Relaxed structures from a DFT study of As on N's site next to Fe on Ga's site in GaN (P63mc)

They can include metastable forms, forms that only their symmetry keeps from distorting, and reference structures, such as a clean host or a free molecule. Many lattices were held, and may come from another functional. Learned potentials proposed many of the starting structures, and made any amorphous part.

A supercell with the defect (1 As, 1 Fe, 77 Ga and 77 N atoms, net moment 5 μB), relaxed in HSE06:
156
Lattice="11.1438 -2.7574 5.1846 -1.592 -8.2721 10.3692 6.3679 -5.5148 -10.3692" pbc="T T T"
N 7.958 -6.433 -8.411
Ga 6.355 -7.354 -7.799
N 6.355 -7.354 -5.853
N 4.756 -4.608 -5.852
N 9.574 -7.366 -5.846
N 12.734 -7.346 -5.805
Ga 7.965 -6.48 -5.257
Ga 6.376 -9.177 -5.184
Ga 9.556 -9.193 -5.176
Ga 4.777 -6.434 -5.189
Ga 11.141 -6.43 -5.178
N 7.962 -6.53 -3.321
N 6.284 -3.63 -3.321
N 6.364 -9.201 -3.233
N 9.561 -9.207 -3.228
N 12.738 -9.191 -3.236
N 15.909 -9.198 -3.249
N 4.781 -6.431 -3.231
N 11.137 -6.43 -3.223
N 3.166 -3.675 -3.236
Fe 7.962 -4.595 -3.07
Ga 4.776 -10.11 -2.592
Ga 7.96 -10.109 -2.594
Ga 11.154 -10.12 -2.597
Ga 14.324 -10.114 -2.595
Ga 6.371 -7.36 -2.596
Ga 9.549 -7.365 -2.592
Ga 12.73 -7.354 -2.592
Ga 15.904 -7.365 -2.613
Ga 4.765 -4.588 -2.597
As 7.962 -4.599 -0.767
N 6.36 -12.869 -0.634
N 4.752 -10.141 -0.641
N 7.957 -10.118 -0.638
N 11.172 -10.141 -0.645
N 14.331 -10.111 -0.64
N 3.182 -7.353 -0.64
N 6.324 -7.434 -0.641
N 9.593 -7.439 -0.637
N 12.734 -7.356 -0.638
N 4.68 -4.59 -0.64
N 11.245 -4.589 -0.635
N 3.169 -1.832 -0.635
Ga 4.764 -11.964 0.006
Ga 11.159 -11.966 -0.006
Ga 7.948 -11.945 0.001
Ga 14.331 -11.946 -0.002
Ga 9.585 -9.254 -0.002
Ga 6.338 -9.246 -0.004
Ga 12.742 -9.193 -0.003
Ga 4.777 -6.432 0.001
Ga 11.141 -6.433 0.001
Ga 14.324 -6.436 -0.004
Ga 3.114 -3.675 -0.001
Ga 1.583 -0.915 0.005
Ga 7.959 -6.699 0.086
Ga 6.139 -3.548 0.087
N 9.547 -14.7 1.947
N 11.152 -11.954 1.946
N 3.188 -9.187 1.945
N 6.365 -9.2 1.946
N 4.77 -11.954 1.96
N 7.959 -11.948 1.957
N 14.33 -11.948 1.953
N 9.565 -9.205 1.951
N 12.738 -9.195 1.952
N 7.956 -6.488 2.011
N 1.596 -6.43 1.953
N 4.778 -6.433 1.958
N 11.135 -6.433 1.956
N 3.17 -3.68 1.952
N 6.322 -3.653 2.013
N 9.593 -3.656 2.014
Ga 7.956 -4.6 2.545
Ga 6.367 -12.867 2.587
Ga 9.56 -12.867 2.577
Ga 12.741 -12.869 2.589
Ga 4.773 -10.107 2.578
Ga 7.962 -10.102 2.577
Ga 11.153 -10.121 2.593
Ga 14.332 -10.108 2.592
Ga 3.183 -7.352 2.59
Ga 6.348 -7.373 2.621
Ga 9.567 -7.373 2.617
Ga 12.727 -7.357 2.585
Ga 1.584 -4.595 2.597
Ga 4.75 -4.605 2.621
Ga 11.169 -4.604 2.619
Ga 3.189 -1.843 2.578
Ga 6.361 -1.816 2.62
N 9.575 -12.876 4.522
N 12.737 -12.869 4.542
N 1.636 -10.114 4.543
N 4.787 -10.091 4.522
N 7.968 -10.088 4.522
N 11.145 -10.116 4.546
N 12.696 -7.361 4.538
N 3.189 -7.348 4.544
N 1.596 -4.587 4.549
N 7.952 -4.602 4.518
N 14.316 -15.626 4.563
N 6.372 -12.864 4.554
N 6.359 -7.362 4.565
N 9.547 -7.358 4.56
N 4.772 -4.604 4.564
N 11.144 -4.601 4.563
Ga 4.731 -11.925 5.112
Ga 8.009 -11.921 5.115
Ga 12.73 -14.7 5.193
Ga 11.153 -11.95 5.186
Ga 14.324 -11.947 5.178
Ga 3.205 -9.183 5.187
Ga 6.376 -9.199 5.192
Ga 9.56 -9.191 5.192
Ga 12.734 -9.194 5.183
Ga 1.606 -6.424 5.186
Ga 4.775 -6.439 5.198
Ga 7.953 -6.433 5.177
Ga 11.128 -6.439 5.192
Ga 6.37 -3.679 5.176
Ga 9.537 -3.686 5.167
N 12.728 -14.703 7.14
N 8.048 -11.902 7.051
N 11.164 -11.947 7.137
N 3.182 -9.177 7.139
N 6.374 -9.206 7.146
N 9.565 -9.18 7.141
N 1.592 -6.43 7.138
N 4.781 -6.444 7.146
N 7.957 -6.435 7.135
N 11.143 -6.434 7.138
Ga 9.566 -12.859 7.778
Ga 12.747 -12.867 7.776
Ga 1.599 -10.111 7.777
Ga 4.769 -10.11 7.777
Ga 7.978 -10.111 7.78
Ga 11.151 -10.109 7.777
Ga 0.004 -7.35 7.78
Ga 6.373 -7.364 7.778
Ga 3.181 -7.346 7.778
Ga 9.552 -7.346 7.775
N 11.165 -10.101 9.733
N 4.727 -10.036 9.732
N 8.02 -10.037 9.735
N 6.38 -7.365 9.731
N 3.171 -7.323 9.73
N 9.568 -7.321 9.727
Ga 11.217 -11.94 10.374
Ga 6.374 -9.203 10.373
Ga 3.148 -9.143 10.366
Ga 9.596 -9.138 10.373
Ga 8.194 -11.82 10.459
N 11.156 -11.945 12.329
N 6.369 -9.197 12.329
N 9.559 -9.187 12.327
Ga 7.966 -10.09 12.989
